DFT results

According to PBEsol, the (311) surface of W [Pm-3n, cubic] (4.4 Å thick film) has an E_surf of 3.75 J/m2. Experimentally, W (Im-3m) has a mean surface energy of 2.9 J/m² (crystal-vapor).

At the MACE-MPA-0 (machine-learned potential) level, the (001) surface of RuV2 [Cmcm, orthorhombic] (8.4 Å thick film) shows an E_surf of 2.44 J/m2.

At the PBEsol level, the (100) surface of RhLaNP [P4/nmm, tetragonal] (7.8 Å thick film) shows an E_surf of 1.53 J/m2.

According to MACE-MPA-0 (machine-learned potential), the (110) surface of L21 AlFe2Ti (4.1 Å thick film) has an E_surf of 2.21 J/m2.

According to r2SCAN, the (110) surface of GaPdNb [I4mm, tetragonal] (10.2 Å thick film) has an E_surf of 1.83 J/m2.

According to HSE06, the (101) surface of V8W [I4/mmm] (8.5 Å film) (remark: doubtful: it includes the strain energy of another functional's geometry) has an E_surf of 2.78 J/m2.

According to HSE06, the (001) surface of WInO4 [P21/c] (10.6 Å film) (remark: doubtful: it includes the strain energy of another functional's geometry) has an E_surf of 0.16 J/m2.

At the MS0 level, the (110) surface of AlGaSb2 [I-42d, tetragonal] (8.7 Å thick film) (remark: doubtful: it includes the strain energy of another functional's geometry) shows an E_surf of 0.64 J/m2.

At the SOGGA level, the (010) surface of Nb3TaTi2 [P-1, triclinic] (16.0 Å thick film) (remark: doubtful: it includes the strain energy of another functional's geometry) shows an E_surf of 2.49 J/m2.

At the MACE-MPA-0 (machine-learned potential) level, the (010) surface of NbScO4 [C2/c, monoclinic] (10.5 Å thick film) (remark: doubtful: the cells may differ in a second way, such as a distortion that only some of them made, so their differences needn't come from the stated change) shows an E_surf of 0.79 J/m2.

According to HSE06, the (11-20) surface of Al2Ga3N2As3 [R3m, rhombohedral] (5.5 Å thick film) (remark: doubtful: it includes the strain energy of another functional's geometry) has an E_surf of 0.43 J/m2.

According to vdW-DF3-opt2, the (11-20) surface of YNaSSe [R3m, rhombohedral] (6.0 Å thick film) (remark: doubtful: it includes the strain energy of another functional's geometry) has an E_surf of 1.00 J/m2.

According to HSE06, the (11-20) surface of TlLiKSb [R3m, rhombohedral] (4.7 Å thick film) has an E_surf of 0.29 J/m2.

According to r2SCAN, the (101) surface of BiAgF4 [P4/mmm, tetragonal] (13.0 Å thick film) has an E_surf of 0.34 J/m2.

At the PBEsol level, the (010) surface of Zn2Ca3As4 [C2/m, monoclinic] (4.1 Å thick film) shows an E_surf of 0.84 J/m2.

At the r2SCAN level, the (100) surface of SnInPd2Sr [P4/nmm, tetragonal] (9.3 Å thick film) shows an E_surf of 0.86 J/m2.

At the SCAN+rVV10 level, the (110) surface of Zn5Cu4 [I4/mmm, tetragonal] (11.2 Å thick film) (remark: doubtful: it includes the strain energy of another functional's geometry) shows an E_surf of 1.50 J/m2.

At the PET-MAD-S 1.6 (machine-learned potential) level, the (100) surface of ZnCu3Pt [C2/m, monoclinic] (8.2 Å thick film) shows an E_surf of 1.63 J/m2.

At the PBEsol level, the (101) surface of PtAu [P4/nmm] (10.6 Å film) shows an E_surf of 1.53 J/m2.

At the vdW-DF-cx level, the (110) surface of GaIrRuV [F-43m, cubic] (4.2 Å thick film) (remark: doubtful: it includes the strain energy of another functional's geometry) shows an E_surf of 2.31 J/m2.

According to r2SCAN, the (11-20) surface of NiPtCoFe [R3m, rhombohedral] (3.9 Å thick film) has an E_surf of 2.10 J/m2.

According to PBEsol, the (101) surface of RbSrSb [P4/nmm] (9.3 Å film) has an E_surf of 0.31 J/m2.

At the MEAM (force field) level, the (110) surface of CoFe3Mn [Imm2, orthorhombic] (4.0 Å thick film) shows an E_surf of 1.88 J/m2.

At the r2SCAN+SOC level, the (110) surface of cubic BiRb3 [Fm-3m, cubic] (15.8 Å thick film) (remark: doubtful: it includes the strain energy of another functional's geometry) shows an E_surf of 0.23 J/m2.